Simulation summary

r²SCAN run on Ca3Ni4Cu4 (I-42m), Fe substituting for Cu, 1 in 12 finished: DOS near EF (about ±0.4 eV) = 0.501 states/eV per atom, degree of spin polarisation around EF = -21.87 %, net μ_spin per cell = 4.298 Bohr magnetons, largest on-site spin moment = 3.142 Bohr magnetons
r²SCAN+D3(BJ)-ATM+SOC run on intermetallic AgCu3 (110) (Imma), 7.9 Å film finished: work function φ = 4.3 eV
GGA-PBEsol run on rubidium gallium fluoride (RbGaF3) (P-1) finished: Hill shear modulus = 9.17 GPa, Young's modulus (Voigt–Reuss–Hill average) = 23.62 GPa, Voigt-Reuss-Hill Poisson ratio ν_VRH = 0.288, longitudinal sound velocity vl (polycrystalline) = 2.880 km s⁻¹, transverse elastic wave velocity in the polycrystal = 1.573 km s⁻¹
r²SCAN run on intermetallic Co3Pt2Ni4, (100) slab, about 11 Å thick (on the ordered crystal's own axes), with Ru for the outermost Ni finished: net magnetic moment μ = 1.2 μ_B/atom